- Se for Ge in plane 5 (site 3, with 1 Ge and 3 Si as neighbours) at a contact of amorphous Ti0.50(Si,Ge)0.50 on Si0.5Ge0.5, sample 4: r2SCAN (VASP, relaxed, k points: 4) ΔE_seg (bulk reference) -0.5 eV, n-SBH change -0.490 eV, dopant-induced volume change 6.75 Å3
- palladium (111) surface with adsorbed O from an O2 exposure of 3 × 10⁻⁶ Torr·s at 350 K: kinetic Monte Carlo on r2SCAN (VASP) O coverage 0.06 ML
- Si hopping along Si⁰-Si³⁺-O at a Si(111)/SiO2 interface, model A (entry 45: Si-Si 2.36 Å, Si-O-Si 141°) at -2.0% strain: hybrid DFT (HSE06) formation energy with respect to the atom in crystalline silicon 4.41 eV
- oxygen adlayer on a Ta(110) slab at -2% strain with the second metal layer replaced by Ir: the mean of r2SCAN and BEEF-vdW oxygen adsorption energy (θ = 1/4 ML) -5.24 eV, differential O adsorption energy from 1/4 to 1/2 ML -4.79 eV, adsorption energy E_ads of the O added between 1/2 and 1 ML -4.00 eV, work function shift at 1/4 ML coverage -0.25 eV, perpendicular O vibrational frequency at 1/4 ML 496 1/cm, swap energy of the two topmost layers of the oxygen-covered surface 1.3 eV/atom